DFT results

Q: What does PET-OMAD-S (machine-learned potential) give for the rhombohedral LiMoC<sub>2</sub> (11-20) surface (R-3m) (4.6 Å thick)?
A: The surface energy γ is 1.80 J/m2.

Task: estimate the PBE result for the A7 Sb (0001) surface (18.4 Å thick) (remark: doubtful: it includes the strain energy of another functional's geometry).
Answer: surface energy γ 0.17 J/m2

Task: estimate the SevenNet-0 (machine-learned potential) result for the (100) surface of monoclinic CoGe (C2/m) (17.1 Å film).
Answer: surface energy γ 1.53 J/m2

Task: estimate the WC result for the famatinite-type Cu<sub>3</sub>SbSe<sub>4</sub> (100) surface (14.1 Å thick) (remark: doubtful: it includes the strain energy of another functional's geometry).
Answer: surface energy γ 0.84 J/m2

Q: What does RPBE+D3 give for the (10-10) surface of AgCl (P63mc) (3.6 Å film) (remark: doubtful: it includes the strain energy of another functional's geometry)?
A: The surface energy γ is 0.31 J/m2.

Q: What does LDA give for the rock-salt PbS (001) surface (Fm-3m) (14.6 Å thick)?
A: The surface energy γ is 0.34 J/m2.

Q: What does PBEsol give for the (11-20) surface of BiSb (R3m) (6.7 Å film)?
A: The surface energy γ is 0.50 J/m2.

Q: What does PBE give for the (100) surface of RuP (Pnma) (8.2 Å film) (remark: doubtful: it includes the strain energy of another functional's geometry)?
A: The surface energy γ is 2.25 J/m2.